Calculated properties

- orthorhombic Ir5Ca2B4 (Fmmm), neutral Ir vacancy defect (v_Ir) (site 1 of 3), calculated in a cell of 44 atoms: r²SCAN+SOC density of states within about 0.4 eV of the Fermi level 0.217 states/eV per atom
- hexagonal FeNaH3 (P63/mmc), Li on the Fe site (Li_Fe), 1/6 substitution: DFT-r2SCAN density of states within about 0.4 eV of the Fermi level 0.222 states/eV per atom, spin polarisation near the Fermi level -99.04 %, net spin moment of the cell 9 μB, largest spin moment on one atom 3.086 μB